Simulation summary

HSE06 (partly with r2SCAN force constants) + T-matrix and Boltzmann transport run on GaInO4Zn in R3m, rhombohedral, Se-on-O substitution, 1×10²⁰ cm⁻³ neutral defects on Ga1Zn3-coordinated oxygen sites of the ordered structure (remark: the same calculation in r2SCAN missed its lab check; the real, disordered material conducts heat much less well) finished: average defect scattering rate of 0.5 THz phonons from the force-constant difference alone = 0.0066 ns⁻¹, average defect scattering rate of 1.5 THz phonons from the force-constant difference alone = 1.4 ns⁻¹